Computed values

hexagonal Ti4InAlO2 (No. 187) (+0.8% (10-10) biaxial strain) was studied in PBEsol+U, where its density of states within about 0.2 eV of the Fermi energy equals 0.667 states/eV per atom.
Within PBE+U, rhombohedral MnHfO3 (No. 148) is found to have a maximum local spin moment of 4.596 μ_B.
tetragonal La2TiRuO6 (No. 123) (2 GPa) was studied in SevenNet-l3i5 (machine-learned potential), where its cell volume per atom equals 12 Å^3/atom.
Within PBE+D3(BJ), trigonal Li2VF6 (No. 164) is found to have a cell volume per atom of 15 Å^3/atom.